Simulation summary

Ga vacancy near the interface between Al$_{2}$SiO$_{5}$ and GaN(0001), 0.8 Å into the GaN from interface 1, the Ga face, (0001), of GaN against Al2SiO5, at a site bonded to 3 N + 1 O, Fermi level at the VBM of GaN, against α-Ga by HSE (remark: one site in one model; a broken-symmetry spin state; a hybrid's energy for a metal is a doubtful reference; not checked against measurements) → formation energy (charge 0) 7.50 eV
monoclinic HfO$_{2}$, Ca–S complex (Ca$_{Hf}$–S$_{O}$), charge +1, spin 1/2, on the O site with 3 Hf at a mean 2.08 Å, about C1 symmetry, nucleus: Ca with 6 O at 2.15 to 2.42 Å and 1 S at 2.68 Å, part of the defect, 2.68 Å from the atom with the most spin by HSE (remark: this charge is never the stable one; the isotropic part lacks core polarization) → isotropic ⁴³Ca hyperfine coupling a -0.27 MHz, axial ⁴³Ca hyperfine coupling b (A∥ = a + 2b) -0.96 MHz
the reaction Ir(acac)(CO)2* → Ir(acac)(CO)* + CO* on Ir(211) precovered with 7.7 CO per nm², 1.82 nm² cell, acac: acetylacetonate by optB88-vdW//rev-vdW-DF2 (remark: the same calculation in rev-vdW-DF2 missed its lab check on clean surfaces' barriers; an adsorbed state may be short-lived; it may split as it lands) → activation barrier from the adsorbed reactant 0.04 eV
oxygen vacancy (V_O) in the vicinity of the GeO$_{2}$/Ge(110) interface, 5.2 Å into the amorphous GeO2 from interface 1, at a site bonded to 2 Ge by r²SCAN (remark: one site in one model; one charge is only metastable; the same calculation in HSE06 missed its lab check) → transition level above valence band of Ge (+2/+1) -0.56 eV, transition level above valence band of Ge (+2/0) -1.20 eV, transition level above valence band of Ge (+1/0) -1.85 eV
gaseous Ta(C2H5)(CH3O)4 by ωB97X-D3(BJ) → dipole moment 1.02 D
Ni in Fm-3m, free-standing 1.84 nm thick (110) film, 15 atomic layers, 300 K, current along [001] by r²SCAN on rescaled PBEsol geometries (remark: not checked against measurements) → ballistic conductance per width 30.6 G₀/nm, ballistic conductance per cross-sectional area 1.29 ×10¹⁵ S/m², ratio to the bulk's ballistic conductance per area 0.764, ratio to the bulk's conductivity (at the same constant relaxation time) 0.699, share of the ballistic conductance in the majority spin channel 36 %
amorphous In-Ga mixed oxide with a molar In-to-Ga ratio of 2:1, In atom (bonded to 5 O; to 6 O without the defect; 2.13 Å from the defect) at an O vacancy (charge 0; the missing O was bonded to 3 In and 1 Ga; nearest metals In at 2.0 Å, In at 2.1 Å, In at 2.1 Å, Ga at 2.3 Å and Ga at 4.0 Å) by HSE06 on r²SCAN geometries (remark: such values missed their lab check, which had only other elements; a learned potential made the glass; it may ionize in a larger cell) → quadrupole coupling C_Q of ¹¹⁵In -377 MHz
amorphous In-Ga mixed oxide with a molar In-to-Ga ratio of 1:2, Ga atom (bonded to 6 O; 3.71 Å from the defect) at an O vacancy holding two H (charge +2; as one H on metal and a hydroxyl; the missing O was bonded to 2 In and 1 Ga; nearest metals Ga at 1.9 Å, In at 2.7 Å, Ga at 3.0 Å, Ga at 3.2 Å and In at 3.4 Å) by r²SCAN (remark: such values missed their lab check; a learned potential made the glass) → quadrupole coupling C_Q of ⁷¹Ga 16.3 MHz, field-gradient asymmetry η 0.09
a bilayer of WSiGeN4 (N-Si-N-W-N-Ge-N from the bottom) on WSi2N4 midway between AbBcBbA BaAcAaB and AbBcBbA CbBaBbC stacking, sites lettered from the bottom, anions in capitals, strained to a common lattice by r²SCAN+rVV10 (remark: not checked against measurements) → energy relative to AbBcBbA BaAcAaB stacking 37.26 meV per unit cell, interlayer spacing between the facing atomic planes 3.096 Å, electrostatic potential step (vacuum above minus below) -553.6 mV
amorphous InGaZnO4 (cooled at 3 K/ps), O atom (bonded to 1 In and 3 Zn at 1.95 to 2.12 Å), defect-free, quenched sample 6 by r²SCAN with semicore states (remark: such values missed their lab check; a learned potential made the glass) → quadrupole coupling C_Q of ¹⁷O 1.73 MHz
diffusion of subsurface O toward the Ru(0001) surface, the most weakly bound atom of an adsorbed layer of 10.5 O atoms/nm² (6 per cell), with the others left on the surface, from its most stable site 2.15 to 4.3 Å deep to that up to 2.15 Å deep by BEEF-vdW + harmonic transition-state theory on rescaled rev-vdW-DF2 geometries and vibrations (remark: not checked against measurements) → log10 of the rate constant in s⁻¹ (200 °C) 0.8, log10 of the rate constant in s⁻¹ (300 °C) 2.9, log10 of the rate constant in s⁻¹ (400 °C) 4.5
diamond cubic Si in Fd-3m, As on Si's site next to Te on Si's site, in its lowest form at each charge by r²SCAN (remark: the pair may not be bound) → relaxation volume (charge +2, Fermi level at the valence band top) 17.8 Å³, relaxation volume (charge +2, Fermi level at the conduction band bottom) 12.1 Å³, slope of the formation energy with tensile biaxial strain in the (001) plane (charge +2, Fermi level at the valence band top) -136 meV/%, slope of the formation energy with tensile strain under uniaxial stress along [110] (charge +2, Fermi level at the valence band top, minimum over orientations) -92 meV/%, slope of the formation energy with tensile strain under uniaxial stress along [110] (charge +2, Fermi level at the valence band top, maximum over orientations) -35 meV/%